Calculated properties

Crystal; Space group; Case; Method; Remark; Result
orthorhombic FeRu4CoAl6; Amm2; -; r²SCAN+rVV10; not the ground state; magnetic moment per atom 0.22 μ_B/atom
orthorhombic ZnSiO3 (010) surface; Pnc2; 14.4 Å film; HSE06; -; theoretical direct band gap 4.673 eV
tetragonal RhPt3; I4/mmm; Ir on the Rh site, 1 in 8; r²SCAN; -; "lattice constant a 3.905 angstrom; c 7.821 angstrom; ⟨d⟩ from the doped site to its 12 NNs 2.759 angstrom; change in average atomic volume 0.088 %"
tetragonal MgIn2Se4; P-42m; neutral Mg vacancy defect, 28-atom cell; TASK; -; theoretical occupied-unoccupied gap 0.912 eV
Zr2PdH2; I4/mmm; (100) surface, 7.9 Å film; PBEsol; -; workfunction 3.96 eV
orthorhombic TiFePd4; Cmmm; neutral Pd vacancy defect (site 1 of 2), 36-atom cell, from the pure elements; r²SCAN; doubtful; formation energy E_f 1.92 eV
rock-salt InAs; Fm-3m; Li substituting for In, 1 in 16; r²SCAN; doubtful; energy of substitution -0.12 eV
NiCl2; P63mc; sheet, 1 layer; LDA; -; electron affinity 5.86 eV
monoclinic ordered Ga0.6Al0.4P0.2As0.8 (010) surface; Cm; 4.0 Å film; HISS+SOC; -; theoretical direct band gap 2.745 eV
trigonal FeCoNi2 (10-10) surface; P-3m1; 8.5 Å film; SevenNet-0 (machine-learned potential); -; specific surface energy 1.90 J/m²
tetragonal Hf4IrAs (101) surface; P4/mcc; 6.3 Å film; HSE06; doubtful: it includes the strain energy of another functional's geometry; specific surface energy 1.85 J/m²
hexagonal Sb2Te; P-3m1; -; OFR2; -; DOS within ~0.4 eV of E_F 0.164 states/eV per atom
monoclinic Y3Sc5N8; Cm; neutral N vacancy defect (site 5 of 8), 32-atom cell, from the pure elements; BEEF-vdW; doubtful: it includes the strain energy of another functional's geometry; formation energy E_f 3.36 eV
NiCuTe; -; (001) film, about 12 Å thick (on the ordered crystal's own axes), with Mn for the outermost Cu; MS-PBEl; -; magnetic moment per atom 0.73 μ_B/atom
orthorhombic Y4IrSi7; Cmcm; far pair; PBEsol; doubtful; DOS within ~0.4 eV of E_F 0.342 states/eV per atom
tetragonal RbK2H2F (001) surface; I4/mmm; 8.4 Å film; HSE06; -; ionization potential 4.66 eV